Computed values

According to r2SCAN, ordered HgS0.25Te0.75 (#215) ((001) in-plane biaxial strain of +0.75%) has a ρ of 7.607 g/cm³, an average nearest-neighbour interatomic distance of 2.709 angstrom, a distance from sulfur to the closest atom in its first coordination shell of 2.632 angstrom, a longest S–neighbour distance in the first coordination sphere of 2.632 angstrom and a strain perpendicular to the (001) plane of -1.129 %.

At the r2SCAN level, In2Ga5As7 (R3m) shows a ρ of 5.370 g/cm³, an average nearest-neighbour interatomic distance of 2.482 angstrom, a lattice parameter a of 4.094 angstrom, a lattice parameter c of 70.47 angstrom and a mean distance between the arsenic site and the 4 closest atoms of 2.512 angstrom.

At the PBEsol level, URh2Ga2 (#69) shows a ρ of 11.39 g/cm³, an average nearest-neighbour interatomic distance of 2.568 angstrom, a lattice parameter a of 5.846 angstrom, a unit-cell edge length b of 5.858 angstrom, a lattice parameter c of 9.931 angstrom and a mean distance between the gallium site and the 5 closest atoms of 2.428 angstrom.

Measurements on MoN (B1 (NaCl type), Fm-3m) find a = 4.212 Å (film, reactive rf sputtered). Measurements on MoN (hexagonal) find a density of 9.18 g/cm³ (theoretical density). At the r2SCAN level, B1-MoN (Fm-3m) shows a ρ of 8.998 g/cm³, an average nearest-neighbour interatomic distance of 2.165 angstrom, a lattice parameter a of 4.330 angstrom and a minimum distance from Mo to any other atom of 2.165 angstrom.

According to PBEsol, Ni7Cd (#225) has a ρ of 9.542 g/cm³, an average nearest-neighbour interatomic distance of 2.525 angstrom, a lattice parameter a of 7.142 angstrom and a mean distance between the cadmium site and the 12 closest atoms of 2.525 angstrom.

In experiments on InTe (I4/mcm), the density is 6.29 g/cm³ (298 K). At the r2SCAN+D3(BJ) level, InTe (#12) (remark: doubtful) shows a ρ of 5.637 g/cm³.

Measurements on Ba2GeO4 (orthorhombic, Pnma) find a density of 5.71 g/cm³. At the r2SCAN level, Ba2GeO4 (#40) shows a ρ of 5.436 g/cm³, an average nearest-neighbour interatomic distance of 1.995 angstrom, a lattice parameter a of 8.200 angstrom, a unit-cell edge length b of 10.07 angstrom and a lattice parameter c of 6.089 angstrom.

At the r2SCAN level, B2PSb (P3m1) shows a ρ of 4.889 g/cm³, an average nearest-neighbour interatomic distance of 2.052 angstrom, a lattice parameter a of 3.452 angstrom, a lattice parameter c of 22.95 angstrom and a mean distance between the boron site and the 4 closest atoms of 2.129 angstrom.

At the r2SCAN level, InBi (#194) shows a ρ of 8.673 g/cm³, an average nearest-neighbour interatomic distance of 3.143 angstrom, a lattice parameter a of 4.380 angstrom, a lattice parameter c of 7.461 angstrom and a mean distance between the indium site and the 8 closest atoms of 3.290 angstrom.

According to r2SCAN, MnV5Cr2 (#139) (remark: doubtful: a missing or small moment may come from starting with too little spin, or none) has a ρ of 7.014 g/cm³, an average nearest-neighbour interatomic distance of 2.515 angstrom, a lattice parameter a of 5.807 angstrom, a lattice parameter c of 5.807 angstrom and a mean distance between the manganese site and the 8 closest atoms of 2.515 angstrom.

At the HSE06+D3 level, CH4N2Se (#26) shows a ρ of 2.126 g/cm³, an average nearest-neighbour interatomic distance of 1.160 angstrom, a lattice parameter a of 8.741 angstrom, a unit-cell edge length b of 5.699 angstrom, a lattice parameter c of 7.718 angstrom and a first-shell ⟨d⟩ at the Se site of 1.867 angstrom.

At the r2SCAN level, Pb3Si4C2Ge5 (#160) shows a ρ of 6.064 g/cm³, an average nearest-neighbour interatomic distance of 2.311 angstrom, a lattice parameter a of 3.924 angstrom and a lattice parameter c of 69.08 angstrom.

According to r2SCAN, SrRhCuGe2 (#119) has a ρ of 7.007 g/cm³, an average nearest-neighbour interatomic distance of 2.628 angstrom, a lattice parameter a of 4.233 angstrom, a lattice parameter c of 10.56 angstrom and a mean distance between the rhodium site and the 4 closest atoms of 2.460 angstrom.

According to PBEsol, Hg2GaAlCl4 (#8) has a ρ of 4.766 g/cm³, an average nearest-neighbour interatomic distance of 2.432 angstrom, a lattice parameter a of 5.922 angstrom, a lattice parameter c of 6.056 angstrom, a conventional-cell β of 98.31 degrees and a mean distance between the gallium site and the 8 closest atoms of 3.075 angstrom.

According to HSE06, Fe2Si8As3P5 (#1) (P1 configuration, 53% heteroatomic pairs) has a ρ of 4.004 g/cm³, an average nearest-neighbour interatomic distance of 2.262 angstrom, a lattice parameter a of 6.100 angstrom, a unit-cell edge length b of 6.290 angstrom and a lattice parameter c of 8.635 angstrom.

In the lab, PtTe2 (moncheite, P-3m1) shows a density of 10.16 g/cm³. According to r2SCAN+D3(BJ), PtTe2 (Pnma) has a ρ of 10.00 g/cm³, an average nearest-neighbour interatomic distance of 2.688 angstrom, a lattice parameter a of 13.93 angstrom, a unit-cell edge length b of 4.046 angstrom, a lattice parameter c of 5.306 angstrom and a minimum distance from Pt to any other atom of 2.685 angstrom.